DFT results

Task: estimate the r2SCAN+rVV10 result for YTa6Cl18 (space group R-3, No. 148).
Answer: volume 25 Å³ per atom

Q: What does r2SCAN+U give for NaCuCoF5 (space group P-1)?
A: The magnetisation is 0.24 T.

Task: estimate the r2SCAN+rVV10 result for AlP(111)A on top of GaAs(111)B, fit 3.
Answer: interface dipole -0.52 eV

Q: What does hybrid DFT (HSE06) give for Cl as an interstitial at the interface of NiSi2(111) on Si(111), type A (1.95×10¹⁴ per cm²) (remark: another sort of site lies lower; an idealized interface; the same calculation in r2SCAN failed its lab check)?
A: The energy relative to the main interface site (as an interstitial, in the interior of Si) is 0.64 eV, the energy relative to the main interface site (as an interstitial, in the interface) is 0.00 eV, the energy relative to the main interface site (in place of Si, in the first atomic layer of NiSi2) is -0.70 eV and the energy relative to the main interface site (as an interstitial, in the interior of NiSi2) is 3.10 eV.

Q: What does DFT (PBEsol) give for EuOs2P2 (space group I4/mmm, No. 139)?
A: The states at Fermi level (carriers by spin, majority) is 0.35 per eV per atom and the transport electron phonon coupling (carriers by spin, majority) is 0.14.

Task: estimate the r2SCAN with HSE06 band edges result for nitrogen at the oxygen position in triclinic magnesium pyrovanadate (2i, frac. coords. 0.29 0.58 0.04, growth conditions minimizing the defect's E_form) (remark: further charges may be stable).
Answer: formation energy with Fermi level at valence band top (charge +3) -1.16 eV and formation energy with Fermi level at valence band top (charge +2) 0.45 eV

Q: What does r2SCAN+rVV10 give for chalcopyrite lithium indium telluride (space group I-42d, No. 122)?
A: The rms displacement at 298 K (Li, c) is 0.178 Å, the rms displacement at 298 K (Li, perpendicular to c) is 0.174 Å, the rms displacement at 298 K (In, c) is 0.134 Å, the rms displacement at 298 K (In, perpendicular to c) is 0.145 Å, the rms displacement at 298 K (Te, c) is 0.141 Å and the rms displacement at 298 K (Te, perpendicular to c) is 0.140 Å.

Q: What does DFT (r2SCAN) give for Cs3KOs2O8 (space group P-3m1)?
A: The field gradient Vzz (Os) is -1.62 ×10²¹ V/m² and the field gradient's asymmetry (Os) is 0.01.

Task: estimate the r2SCAN + spin-orbit coupling result for positive charge carriers (holes) in BaNb2O3(PO4)2 (space group R-3c, No. 167) (remark: The holes are so heavy that they may hop rather than move in bands, which the calculation assumes).
Answer: highest power factor over relaxation time (300 K) 6.8 ×10¹⁰ W/(m K² s), highest power factor over relaxation time (600 K) 9.3 ×10¹⁰ W/(m K² s) and highest power factor over relaxation time (900 K) 10 ×10¹⁰ W/(m K² s)

Q: What does r2SCAN + spin-orbit coupling give for Cu4NiSe4 (space group I-42m, No. 121)?
A: The magnetic anisotropy constant is 0.034 MJ/m³ and the magnetic anisotropy energy is 0.035 meV per magnetic atom.

Task: estimate the r2SCAN + spin-orbit coupling result for CuNiS4 (space group C2/c).
Answer: orbital moments (spins along b, Cu) 0.019 μB, orbital moments (spins along b, Ni) 0.014 μB, orbital moments (spins along [0.09 0 1], Cu) 0.006 μB and orbital moments (spins along [0.09 0 1], Ni) 0.015 μB

Q: What does r2SCAN + spin-orbit coupling give for BaPdAs2 (space group Cmcm) (remark: The undoped crystal's own electrons and holes change the coefficient by 10 μV/K or more up to 10²¹ per cm³ at 300 K, up to 10²¹ at 600 K and up to 10²¹ at 900 K, and the second set's often at heavier doping and lower temperature too. Those values, of which some even have their sign reversed, hang on the overlap, and on giving electrons and holes the same relaxation time. r2SCAN can close a real gap)?
A: The undoped Seebeck coefficient (300 K) is 4 μV/K.

Task: estimate the DFT (r2SCAN) result for Au-197 Mossbauer data on MoPt6Au (space group P4/mmm, No. 123).
Answer: quadrupole splitting (Au) 0.77 mm/s, field gradient Vzz (Au) 7.29 ×10²¹ V/m² and field gradient's asymmetry (Au) 0.00

Q: What does DFT (r2SCAN) give for Sc2AuGe (space group P21/m, No. 11)?
A: The field gradient Vzz (Au) is -14.0 ×10²¹ V/m², the field gradient's asymmetry (Au) is 0.97, the quadrupole coupling size (Au) is 185 MHz, the highest NQR line (Au) is 106 MHz, the field gradient Vzz (Ge) is 0.46 ×10²¹ V/m² and the field gradient's asymmetry (Ge) is 0.81.

Task: estimate the r2SCAN+rVV10 result for Ba3PS (space group P21/m, No. 11).
Answer: nearest neighbours (Ba–S) 3.12 Å and nearest neighbours (Ba–P) 3.15 Å

Task: estimate the r2SCAN with HSE06 band edges result for gadolinium at the strontium position in SrHfSi3O9 (space group P-6c2, No. 188) (remark: 4f levels left out).
Answer: transition level below conduction band (+1/0) 1.34 eV

Q: What does r2SCAN+rVV10 with HSE06 band edges give for a tellurium-on-oxygen antisite defect in Rb5LiO2Te (space group P4/mmm, No. 123) (optimal growth conditions for forming the defect)?
A: The formation energy with Fermi level in mid gap is 2.17 eV.

Q: What does r2SCAN + spin-orbit coupling give for conduction electrons in ZrTi2N4 (space group Cmcm, No. 63) (remark: The undoped crystal's own electrons and holes change the coefficient by 10 μV/K or more up to 10²⁰ per cm³ at 300 K, up to 10²¹ at 600 K and up to 10²¹ at 900 K, and the second set's often at heavier doping and lower temperature too. Those values, of which some even have their sign reversed, hang on the overlap, and on giving electrons and holes the same relaxation time. r2SCAN can close a real gap. HSE06 gives these bands no gap)?
A: The highest power factor over relaxation time (300 K) is 0.95 ×10¹⁰ W/(m K² s).

Q: What does r2SCAN+rVV10 give for Ba2MgSnS5 (space group Cmc21)?
A: The rms displacement at 298 K (Ba, a) is 0.091 Å, the rms displacement at 298 K (Ba, b) is 0.118 Å, the rms displacement at 298 K (Ba, c) is 0.104 Å, the rms displacement at 298 K (Mg, a) is 0.120 Å, the rms displacement at 298 K (Mg, b) is 0.117 Å and the rms displacement at 298 K (Mg, c) is 0.120 Å.

Task: estimate the DFT (r2SCAN) result for a-Co74Zr19Mo7 (at.%) (remark: a learned potential made the glass; the density missed its lab check).
Answer: mean coordination by solid-angle shells 12.290 and mean bond length by solid-angle shells 2.659 Å

Task: estimate the DFT (r2SCAN) result for Hf2FePt (space group P4/mmm, No. 123).
Answer: field gradient Vzz (Pt) -16.7 ×10²¹ V/m² and field gradient's asymmetry (Pt) 0.00

Task: estimate the DFT (r2SCAN) result for Ba2CaAu3Sn4 (space group P-4m2, No. 115).
Answer: elastic constant (C44) 19.5 GPa

Q: What does DFT (r2SCAN) give for Zr4Co4Ge7 (space group I4/mmm, No. 139)?
A: The elastic constant (C33) is 289 GPa.

Task: estimate the DFT (r2SCAN) result for MgTi3Ni4 (space group R-3m, No. 166).
Answer: elastic constant (C14) -2.9 GPa

Task: estimate the r2SCAN + spin-orbit coupling result for Ti3FeAs2 (space group P-4m2, No. 115).
Answer: orbital moments (spins along c, Fe) 0.043 μB and orbital moments (spins along a, Fe) 0.046 μB

Task: estimate the r2SCAN+rVV10 result for HgCd2Te3 (space group Cc, No. 9).
Answer: rms displacement at 298 K (Te, a) 0.143 Å, rms displacement at 298 K (Te, b) 0.141 Å and rms displacement at 298 K (Te, c) 0.143 Å

Task: estimate the DFT (r2SCAN) result for Au-197 Mossbauer data on ScZrAu2Ga2 (space group P-6m2, No. 187).
Answer: quadrupole splitting (Au) 2.07 mm/s, field gradient Vzz (Au) 19.5 ×10²¹ V/m² and field gradient's asymmetry (Au) 0.00

Q: What does r2SCAN+rVV10 give for Mg3HgSe4 (space group Pmn21, No. 31)?
A: The rms displacement at 298 K (Se, a) is 0.123 Å, the rms displacement at 298 K (Se, b) is 0.123 Å and the rms displacement at 298 K (Se, c) is 0.123 Å.

Task: estimate the r2SCAN + spin-orbit coupling result for holes in Bi10Mo3O24 (space group C2) (remark: The holes are so heavy that they may hop rather than move in bands, which the calculation assumes).
Answer: highest power factor over relaxation time (300 K) 5.1 ×10¹⁰ W/(m K² s), highest power factor over relaxation time (600 K) 6.6 ×10¹⁰ W/(m K² s) and highest power factor over relaxation time (900 K) 7.8 ×10¹⁰ W/(m K² s)

Q: What does DD-RSH-CAM give for N on S's site in Cu2CdSiSe3S (space group Cm)?
A: The transition level above valence band (0/-1) is 1.00 eV and the transition level below conduction band (0/-1) is 1.19 eV.

Q: What does DFT (r2SCAN) give for MgAuAl2 (space group Cmcm, No. 63)?
A: The quadrupole coupling size (Au) is 87.3 MHz and the highest NQR line (Au) is 44.1 MHz.

Q: What does HSE06 + spin-orbit coupling give for positive charge carriers (holes) in BaY2O4 (barium yttrium oxide) (space group Pnma, No. 62)?
A: The highest power factor over relaxation time (900 K) is 19 ×10¹⁰ W/(m K² s).